Crystal; Space group; Case; Theory; Remark; Result; experimental value
trirutile O6Ta2V; -; point defect C_{O} (site 1 of 2), on 1 of 24 sublattice sites; r²SCAN+rVV10; not the ground state; substitutional energy 6.03 eV; -
BaPt2GeBi; P21/m; (100) surface, 14.3 Å film; DFT (PBEsol); -; N(E) within ~0.2 eV of E_F 0.523 states/eV per atom; -
AlOs; -; (110) thin film, ~11 Å thick, outermost Os replaced by Ru; r2SCAN meta-GGA; -; electron work function 4.79 eV; -
Hg2Te3Zn; #119; -; HSE06 hybrid DFT; -; calculated band gap 0.51 eV; -
CoSSeTi3Zr3; #174; -; DFT (PBEsol); -; "N(E) within ~0.4 eV of E_F 0.822 states/eV per atom; polycrystalline shear modulus in the Voigt-Reuss-Hill approximation 81.44 GPa; Hill Young's modulus E_H 206.8 GPa; highest Γ-point phonon frequency of the simulation cell 301.5 cm^-1; Zr3Ti3CoSe2–Zr3Ti3CoS2 mixing energy (P-62m endmembers as reference) -0.134 meV per atom; ν_VRH 0.270"; -
Ir5Pt; #123; (110) slab, t_film = 3.8 Å; HSE06 hybrid DFT; doubtful; N(E) within ~0.2 eV of E_F 1.313 states/eV per atom; -
IInTe; #12; point defect V_{In}[0], 36 atoms/cell; r²SCAN+D3(BJ); -; "average outward breathing displacement of the defect's nearest neighbours -0.479 Å; maximum displacement of a host atom from its unrelaxed position 1.430 Å"; -
magnesium metasilicate post-perovskite; -; point defect Co_{Mg}, on 1 of 6 sublattice sites; HSE06 hybrid DFT; -; "calculated widest band gap in the vicinity of the Fermi level 4.992 eV; calculated electronic gap between occupied and empty levels 4.992 eV; total spin magnetic moment of the cell 3 Bohr magnetons; highest spin magnetic moment among all atomic sites 2.696 Bohr magnetons"; undoped MgSiO3 (enstatite, Pbca): band gap 8.8 eV (300 K, normal-incidence specular reflectance)
Ag2SnSiTe4; Fmm2; Cu substituting for Sn, 1 in 4; r2SCAN meta-GGA; -; "lattice constant a 8.506 Å; unit-cell edge length b 9.868 Å; c-axis length 12.07 Å; average distance from the dopant site to its 4 nearest neighbors 2.801 Å; volumetric strain based on volume per atom -1.119 %"; -
Ge2NbTi2; #127; (100) slab, t_film = 10.2 Å; r2SCAN meta-GGA; -; surface energy per unit area 2.42 J m⁻²; -
Ga4Mn2Sc; #139; -; DFT (PBEsol); -; "N(E) within ~0.2 eV of E_F 0.527 states/eV per atom; spin polarization P close to the Fermi level 14.90 %; highest spin magnetic moment among all atomic sites 2.041 Bohr magnetons"; -
CaPdIn5; P4/mmm; neutral N interstitial, 28-atom cell; HISS; -; N(E) within ~0.4 eV of E_F 0.303 states/eV per atom; -